Calculated properties

According to GGA-PBEsol, a substitutional zinc impurity at the silicon site (6-fold site) in Ni12Si7Zr2 (P-3) (1 out of 14) (remark: doubtful: the average over energy may be far from the value at the Fermi level itself, and can even change the other way) has a density of states within about 0.4 eV of the Fermi level of 0.533 states/eV per atom.
At the r²SCAN level, In2Se4Zn (P-42m) shows a lattice constant a of 5.801 Å and a lattice constant c of 5.703 Å.
At the GAM level, Pt substituting for Cu in Mo6IrCu (Pm-3) (1 in 4) shows a density of states within about 0.4 eV of the Fermi level of 1.034 states/eV per atom.
At the BEEF-vdW level, a substitutional antimony impurity at the iron site (site 4 of 4) in Fe13Ge3 (Pm-3m) (1 out of 26) shows a density of states within about 0.4 eV of the Fermi level of 0.796 states/eV per atom, a spin polarisation near the Fermi level of -21.48 %, a net spin moment of the cell of 52.29 μB and a largest spin moment on one atom of 2.488 μB.
At the HSE03+SOC level, the (100) surface of BaPt2Al2 (P4/nmm) (8.9 Å film) (remark: doubtful) shows a density of states within about 0.2 eV of the Fermi level of 0.396 states/eV per atom.
At the r²SCAN level, a substitutional scandium impurity at the lanthanum site in Ba2LaO6Ta (R-3) (1 out of 4) shows a computed widest gap near the Fermi level of 3.719 eV and a computed gap between filled and empty levels of 3.719 eV.
At the AM05 level, a substitutional nitrogen impurity at the carbon site in C2Sc3 (P-3m1) (1 out of 14) (remark: doubtful: it includes the strain energy of another functional's geometry) shows a substitution energy of -3.49 eV.
According to r²SCAN, SrCaAg4 (C2) has a volume of 24.3 Å³/atom.
According to N12, a neutral silver-on-platinum antisite in AgPtY2 (P4/mmm) (32-atom simulation cell, with respect to the elemental phases) (remark: doubtful: it includes the strain energy of another functional's geometry) has a formation energy of 1.65 eV.
According to MACE-MPA-0+D3(BJ) (machine-learned potential), a neutral missing antimony atom in Br3SbSr3 (Pm-3m) (28-atom simulation cell, with respect to the elemental phases) has a formation energy of 3.14 eV.
At the HSE06 level, a (010)-oriented film of LuO4Y (~7 Å thick, indexed on the ordered crystal's axes, outermost Lu replaced by Sc) shows an ionization potential of 5.38 eV.
At the HSE06 level, a (010) film of InSn5 (about 14 Å thick ({110} on the underlying tetragonal axes)) shows a computed band gap of 0.00 eV.